Computed values

- Cu2TlAlSe4 in I-4: GGA-PBEsol stiffness matrix element C44 32.30 GPa, Hill-averaged Poisson ratio 0.338, isotropic aggregate V_P 3.949 km/s, polycrystalline shear wave velocity 1.953 km/s, Θ_D (elastic) 229.1 K
- CdSiN2 in I-42d: r²SCAN softest optical mode frequency at q = 0 (negative if unstable) 126.5 cm-1, average lattice thermal conductivity at 300 K 24.95 W/(m·K), lattice thermal conductivity perpendicular to the c axis at 300 K 25.58 W/(m·K), lattice thermal conductivity κ_L along c at 300 K 23.69 W/(m·K), lattice thermal conductivity (κ_xx + κ_yy + κ_zz)/3 at 300 K with one isotope per element 26.42 W/(m·K)
- Mo1 Nb2 W1 in No. 225: optB88-vdW average volume per atom 17.0 Å^3/atom
- BaSr2InO in P4/mmm: HSE average volume per atom 30.0 Å^3/atom